Q: What does HSE give for FeNi7 (Fm-3m) (remark: doubtful: the cell isn't fully relaxed)?
A: The bulk modulus is 159 GPa.

Q: What does MACE-MPA-0 (machine-learned potential) give for Mo3TiC2N2 (P-3m1, #164)?
A: The shear modulus (Hill average) is 112.7 GPa, the Young's modulus (Hill average) is 304.2 GPa, the elastic constant C11 is 499.5 GPa, the elastic constant C12 is 214.7 GPa, the elastic constant C13 is 253.4 GPa and the elastic constant C33 is 613.0 GPa.

Task: estimate the GGA-PBEsol result for HgCd3Se2Te2 (Amm2).
Answer: shear modulus (Hill average) 14.00 GPa, Young's modulus (Hill average) 38.12 GPa, Poisson's ratio (Hill average) 0.362, longitudinal speed of sound in a polycrystal 3.195 km/s, transverse speed of sound in a polycrystal 1.488 km/s and elastic Debye temperature 158.4 K

Q: What does HSE03+SOC give for Li2AgSO4F (P-42m)?
A: The volume is 12.0 Å³ per atom.

Q: What does HSE give for Rh3Ca2As (R-3m, #166) (+0.5% (0001) biaxial strain)?
A: The calculated band gap is 0.00 eV.

Task: estimate the r²SCANh result for VNIF3 (P-1).
Answer: calculated smallest direct gap 2.276 eV

Q: What does WC give for MoTaV2Ge2 (P4mm)?
A: The density of states within about 0.2 eV of the Fermi level is 0.763 states/eV per atom.

Task: estimate the PET-OMat-S (machine-learned potential) result for SnPdNi2 (P63/mmc, #194).
Answer: formation energy -0.15 eV per atom

Task: estimate the BLYP result for FeRh2In (Fm-3m).
Answer: magnetic moment 1.04 μB per atom

Q: What does GGA-PBEsol give for ordered PbS0.6Se0.4 (R-3m, #166)?
A: The elastic constant C33 is 82.13 GPa, the elastic constant C44 is 49.62 GPa, the Poisson's ratio (Hill average) is 0.266, the longitudinal speed of sound in a polycrystal is 3.527 km/s, the transverse speed of sound in a polycrystal is 1.991 km/s and the elastic Debye temperature is 220.5 K.

Q: What does HSE give for PbMgCs2S4 (I-42m, #121)?
A: The formation energy is -0.97 eV per atom.

Task: estimate the r²SCAN result for Zn2Pt2LaSr (P-3m1, #164).
Answer: density 8.971 g/cm³, mean distance to the nearest neighbour 2.778 Å, lattice constant a 4.416 Å, lattice constant c 8.192 Å and mean distance from the La site to its 12 nearest neighbours 3.196 Å

Q: What does GGA-PBEsol give for Ni2YGeAs (Fmm2, #42)?
A: The lattice constant a is 5.626 Å, the lattice constant b is 5.630 Å, the lattice constant c is 9.801 Å, the density is 7.571 g/cm³, the mean distance to the nearest neighbour is 2.471 Å and the mean distance from As to its 5 nearest neighbours is 2.362 Å.

Task: estimate the N12 result for AgYSSe (R-3m, #166).
Answer: volume 22.5 Å³ per atom

Q: What does MACE-MPA-0 (machine-learned potential) give for Ba2AlNbO6 (barium aluminum niobate) (Fm-3m, #225) (+3% strain applied along the [111] axis)?
A: The energy relative to the unstrained cell is 9.949 meV/atom and the uniaxial stress, positive in tension is 7.959 GPa.

Q: What does HSE give for MgYCuZn (F-43m)?
A: The lowest optical phonon at the zone centre (negative if imaginary) is 95.84 cm⁻¹.

Task: estimate the HSE result for MoSr2O5 (C2, #5) (at p = 6 GPa).
Answer: lattice constant a 10.43 Å, lattice constant b 4.481 Å, lattice constant c 6.459 Å, density 4.585 g/cm³, mean distance to the nearest neighbour 1.963 Å and mean distance from the Sr site to its 6 nearest neighbours 2.457 Å

Task: estimate the WC result for PbNa2Cl4 (Cmmm, #65) (remark: doubtful).
Answer: electron effective mass 0.70 electron masses

Q: What does HSE06+D3(BJ) give for Ag2TeBr6 (R-3)?
A: The volume is 28.1 Å³ per atom.

Q: What does r²SCAN give for Si5C3Ge2 (I-4m2, #119) (-1.6% (001) biaxial strain) (remark: doubtful)?
A: The energy relative to the unstrained cell is 3.365 meV/atom.

Task: estimate the r²SCAN result for Au2Pt3 (R-3m, #166).
Answer: formation energy 0.03 eV per atom

Task: estimate the MACE-MPA-0 (machine-learned potential) result for AgHg2BSe4 (I-4) (+0.8% biaxial strain in the (001) plane).
Answer: volume 25.2 Å³ per atom

Q: What does WC give for Ba5Sb2OS (P4/mmm, #123)?
A: The calculated band gap is 0.51 eV.

Task: estimate the BEEF-vdW result for LaMgNO (Pmc21, #26).
Answer: volume 16.9 Å³ per atom

Q: What does r²SCAN give for Ru3NbTaW (P4mm, #99)?
A: The formation energy is -0.13 eV per atom.

Task: estimate the optB88-vdW result for CdAg2S4 (I41/a, #88) (remark: doubtful: the gap is so narrow that the bands may be crossed or inverted).
Answer: calculated band gap 0.10 eV

Q: What does GGA-PBEsol give for Sr3Ti2GeO9 (P-3m1)?
A: The static dielectric constant is 73.3.

Task: estimate the r²SCAN result for CuCd5 (Pmmm, #47) (at the lattice parameters of Ag5Cu).
Answer: density of states within about 0.2 eV of the Fermi level 0.282 states/eV per atom, Drude plasma energy (mean over directions) 9.055 eV and resistivity times mean free path, ρλ (mean over directions) 8.586 10⁻¹⁶ Ω m²

Q: What does TM give for GaTi4N2S (P-6m2, #187) (at the lattice parameters of Ti4GaC2S)?
A: The calculated band gap is 0.00 eV.

Task: estimate the HSE result for B4N2AsP (Pm) (at 3 GPa).
Answer: lowest optical phonon at the zone centre (negative if imaginary) 169.7 cm⁻¹

Task: estimate the GGA-PBEsol result for Ag2PAsO6 (P-1, #2) (remark: doubtful).
Answer: static dielectric constant 16.8

Task: estimate the r²SCAN result for CoGeN2 (P63/mmc, #194) (remark: without LO-TO splitting).
Answer: highest zone-center phonon 731 cm⁻¹